Calculated properties

r2SCAN gives AlVO4 (space group Cmcm) a lowest optical phonon frequency at Γ (imaginary shown as negative) of 189.7 cm^-1, a mean electronic dielectric constant ε$_∞$ of 3.853 and a long-wavelength index of refraction (isotropic average) of 1.963.

SevenNet-0 (machine-learned potential) predicts that Hf$_2$GaC (hafnium gallium carbide) (space group #194) has a lowest optical phonon frequency at Γ (imaginary shown as negative) of 35.52 cm^-1.